α-cristobalite SiO2(101) surface with 4.9 single silanol groups per nm², band of the antisymmetric C-H stretch of CH3 bonded to C (2 modes per cell) at the reacting site after the step O-H* + SiMe3(OEt) → O-SiMe2(OEt)* + CH4, 1.6 nm² cell by r2SCAN+rVV10 (remark: such values missed their lab check in r2SCAN+rVV10; the product may have lower forms) → harmonic wavenumber of the band's lowest mode 3106 cm-1, harmonic wavenumber of the band's highest mode 3116 cm-1, harmonic wavenumber (as seen by a field normal to the surface) 3107 cm-1, harmonic wavenumber (as seen by a field parallel to the surface) 3112 cm-1
hydroxylated α-Al2O3(0001) slab bearing 15.3 bridging OH per square nanometer of surface, band of the scissor of CH2 bonded to two C (mixed with the bend of CH bonded to two C and Ru; 2 modes per cell) at the reacting site after the step Ru(chd)(CO)3 → Ru(chd)(CO)2* + CO (chd = 1,3-cyclohexadiene), 1.4 nm² cell by r2SCAN+rVV10 (remark: such values missed their lab check in r2SCAN+rVV10; the product may have lower forms) → harmonic wavenumber of the band's lowest mode 1477 cm-1, harmonic wavenumber of the band's highest mode 1498 cm-1
β-Si3N4(0001) (OH: 6.0 nm⁻², NH: 6.0 nm⁻²), band of the symmetric N-C stretch of CH3 bonded to N (3 modes per cell) at the reacting site after the step O-H* + Hf(NMe2)4 → O-Hf(NMe2)3* + HNMe2, 1.5 nm² cell by r2SCAN+rVV10 (remark: such values missed their lab check in r2SCAN+rVV10; the product may have lower forms) → harmonic wavenumber of the band's lowest mode 953 cm-1, harmonic wavenumber of the band's highest mode 961 cm-1, harmonic wavenumber (as seen by a field normal to the surface) 961 cm-1, harmonic wavenumber (as seen by a field parallel to the surface) 955 cm-1
clean p(2×2)-reconstructed Ge(100) surface with asymmetric dimers, band of the antisymmetric C-H stretch of CH3 bonded to N (the lower in wavenumber of 2 such; 2 modes per cell) at the reacting site after the step Hf(NMe2)4 → Hf(NMe2)3* + NMe2*, 1.3 nm² cell by r2SCAN+rVV10 (remark: the product may have lower forms) → harmonic wavenumber of the band's lowest mode 2996 cm-1, harmonic wavenumber of the band's highest mode 3005 cm-1
Si(100)-2×1 saturated with one NH2 and one H per dimer (NH2 groups aligned on one side of the row), band of the Si-N stretch of NH2 bonded to Si (2 modes per cell) at the reacting site before the step N-H* + Hf(NEtMe)4 → N-Hf(NEtMe)3* + HNEtMe, 1.2 nm² cell by r2SCAN+rVV10 → harmonic wavenumber of the band's lowest mode 799 cm-1, harmonic wavenumber of the band's highest mode 811 cm-1
amorphous InGaZnO4 with 6.9 OH per nm², band of the umbrella of CH3 bonded to C (2 modes per cell) at the reacting site before the step O-AlMe(OiPr)* + H2O → O-Al(OH)(OiPr)* + CH4 (earlier: AlMe2(OiPr) monomer binds at O-H and loses Me as CH4), 1.2 nm² cell by r2SCAN+rVV10 (remark: such values missed their lab check in r2SCAN+rVV10; one small patch, and a learned potential made the glass) → harmonic wavenumber of the band's lowest mode 1383 cm-1, harmonic wavenumber of the band's highest mode 1401 cm-1
Ru(0001) with 0.25 ML of O in hcp hollows, (2×2), band of the C-H stretch of CH3 bonded to N (the highest in wavenumber of 3 such; 3 modes per cell) at the reacting site after the step Ti(NMe2)4 → Ti(NMe2)3* + NMe2*, 1.0 nm² cell by r2SCAN+rVV10 (remark: such values missed their lab check in r2SCAN+rVV10; the product may have lower forms) → harmonic wavenumber of the band's lowest mode 2977 cm-1, harmonic wavenumber of the band's highest mode 2997 cm-1
hydroxylated monoclinic HfO2(001), with 7.6 bridging OH per nm², band of the bend of OH bonded to two Hf (the 3rd highest in wavenumber of 3 such; 3 modes per cell) at the reacting site before the step O-H* + O-HfCl3* → (O)2HfCl2* + HCl (earlier: HfCl4 binds at O-H and loses Cl as HCl; one surface proton had also moved), 1.1 nm² cell by r2SCAN+rVV10 (remark: such values missed their lab check in r2SCAN+rVV10) → harmonic wavenumber of the band's lowest mode 750 cm-1, harmonic wavenumber of the band's highest mode 761 cm-1